DFT results

Task: estimate the rev-vdW-DF2 result for the dissociation of adsorbed CH₃CH₂CH₂CH₃ into adsorbed CH₃CH₂CH₂CH₂ and H on Rh(211) (remark: not checked against measurements).
Answer: reaction energy for separately adsorbed reactants and products -0.22 eV

Task: estimate the r²SCAN with HSE06 band edges result for In incorporated on the Be sublattice (InBe) in bromellite (BeO) (with the pure elements as reservoirs) (remark: not converged with the cell's size; not checked against measurements).
Answer: formation energy for E_F in the middle of the band gap 7.18 eV and lowest-formation-energy charge state at midgap 1 e

Q: What does LAK on r²SCAN geometries give for Nb-substituted SnO₂ (P42/mnm, Sn-site dopant fraction x = 4.17%, N_Nb = 1.1×10²¹ cm⁻³) (periodic array of neutral dopants, at the undoped r2SCAN lattice, no spin-orbit coupling) (remark: not checked against measurements; dopant states pin the Fermi level, so the carrier count is an estimate)?
A: The magnetic moment per dopant atom is 0.88 μ_B, the magnetic moment of the niobium atom is 0.67 μ_B and the mag. moment on the atoms bonded to Nb is -0.04 μ_B.

Q: What does ωB97X-D3(BJ) give for gaseous PdBr⁺ (triplet, cation of: palladium monobromide)?
A: The Pd-Br internuclear distance is 2.350 angstrom.

Task: estimate the ωB97M-V/SMD//B3LYP-D4 result for INT2 for Si–O cleavage by NH₃ in the SiO₂ cluster model SiF₃-OSi(OH)₃ in aqueous solution (3 further explicit waters, etchant at 1 mol/L, associative path; at this point: adduct).
Answer: Wiberg index of the scissile Si–O bond to the leaving group 0.60, intrinsic atomic orbital partial charge on the central silicon atom 1.95 e, IAO atomic charge on the departing O atom -1.02 e and Wiberg bond index (WBI) for the new Si-N bond 0.44

Q: What does HSE06 ΔSCF on r²SCAN geometries give for an O atom (neighbours Ga at 1.88 Å (which has 5 O), Ga at 2.06 Å (5 O), Zn at 2.16 Å (5 O), In at 2.16 Å (5 O); 3.84 Å from the defect) at interstitial H (charge -1; as H on metal; nearest metals In at 1.8 Å, In at 2.2 Å, Ga at 2.9 Å, In at 3.0 Å and Zn at 3.7 Å) in a-InGaZnO (In:Ga:Zn = 3:1:1) (remark: not checked against measurements; a learned potential made the glass; usually not the lowest form at this charge; includes a lasting rearrangement of the glass; without the cell's charged background, about 0.2 eV higher per unit of positive charge)?
A: The core-electron binding energy shift ΔCEBE of O 1s from the O mean in the defect-free film is -0.04 eV.

Q: What does rev-vdW-DF2//r²SCAN+rVV10 give for the reaction Al(acac)* + F* + Hacac(g) → Al(acac)2* + HF(g) at a top Al atom (originally bonded to 4 F and 2 O) on amorphous AlOF (in a rebuilt form of the surface, 1.39 nm² cell) (remark: not checked against measurements; a state may be metastable; one site of one small amorphous model)?
A: The reaction energy of the ligand's uptake is 0.54 eV.

Q: What does RPBE give for atomic N adsorbed on Mo(110), with half a layer of O in threefold hollows (2×1) (coverage 0.89 per nm²) (remark: not checked against measurements)?
A: The adsorption energy E_ads (negative = exothermic) is -5.75 eV and the adsorption energy referenced to half a gas-phase N₂ molecule is -0.69 eV.

Q: What does r2SCAN give for Tc on In's site in bixbyite In2O3 (space group Ia-3) (in its lowest form at each charge) (remark: the supercell may bias an open shell's anisotropy; not checked against measurements)?
A: The lowest eigenvalue of the elastic dipole tensor in charge state +1, with the Fermi level at the VBM (positive for lattice expansion) is -5.0 eV, the second-largest principal value of the elastic dipole tensor P_ij at q = +1 with the Fermi level at the valence band edge (positive sign for expansion) is -5.0 eV and the maximum eigenvalue of the elastic dipole tensor P_ij for q = +1 and E_F = E_VBM (positive = expansive) is -4.1 eV.

Task: estimate the PBEsol + transition-state theory with r²SCAN vibrations result for Al–Ti vacancy pair in Al₃Ti (space group I4/mmm) (D022 structure) (remark: the same calculation in r2SCAN missed its lab check on diffusion in compounds; a lower path may exist).
Answer: log10(D_defect,c / cm² s⁻¹) at 300 °C -19.3

Task: estimate the DD-RSH-CAM result for Pd at an interstitial site (Pdᵢ) in α-Si₃N₄ (space group P31c) (remark: a lower state may be missing; less sure for a partly filled d or f shell; the carriers may be the host's own; a charge may not be stable; this method missed its lab check).
Answer: (−4/−2) thermodynamic transition level above the valence band edge 6.66 eV and (−4/−2) thermodynamic transition level below the conduction band edge 0.59 eV

Task: estimate the HSE06-D3(BJ)//r²SCAN+rVV10 result for the reaction PH3(g) → PH2* + H* (dissociative adsorption) at the two atoms of one dimer (bare Si and bare Si) on otherwise Br-terminated Si(001)-(2×1) (2.36 nm² cell) (remark: not checked against measurements).
Answer: adsorption energy prior to reaction, negative for binding -1.64 eV and reaction energy with the separated reactants as the zero of energy, to the product -2.57 eV

Q: What does HSE06 give for an Y substitutional (YGe) in α-Ge (net spin 0 μB at charge +1 and 1 μB at charge 0) (remark: it has rearranged away from the named sites; one charge is never the lowest (negative U))?
A: The mass-weighted displacement ΔQ between charge states +1 and 0 is 1.17 amu^½ Å and the maximum atomic displacement between charge states +1 and 0 is 0.06 angstrom.

Q: What does r²SCAN+rVV10 give for bis(tert-butylimido)bis(dimethylamido)molybdenum adsorbed on a full inhibitor layer of pyridine (bound by pyridine → C5H4N* + ½ H2; 4.5 per nm²), less one molecule per cell, on bare TiN(100) (1.78 nm² cell)?
A: The min. d(H···H) between adsorbate and inhibitor is 2.21 angstrom, the height of the precursor's Mo relative to the undisturbed layer's topmost non-H atom is 3.4 angstrom and the Bader net charge of the adsorbate is 0.01 e.

Q: What does B2GP-PLYP-D3(BJ)//ωB97X-D3(BJ) give for the gas-phase dissociative electron attachment e⁻ + SiMe2(OiPr) → SiMe2⁻ + OiPr (remark: not checked against measurements)?
A: The thermochemical threshold at 0 K is 3.51 eV.

Q: What does r²SCAN+rVV10 give for one Kr atom in amorphous sp²-bonded BN (at one cell's bottleneck, in a ring of 7 B and 7 N atoms, centred 0.92 Å from the nearest atom of the undisturbed glass, closest contact Kr to B 1.93 Å, at the transition state) (remark: the glass is a bond-switching model; bonds of the glass change)?
A: The highest harmonic frequency of the guest (host atoms fixed) is 310 cm-1 and the harmonic wavenumber ν̃ of the 2nd highest guest mode in a rigid glass matrix is 180 cm-1.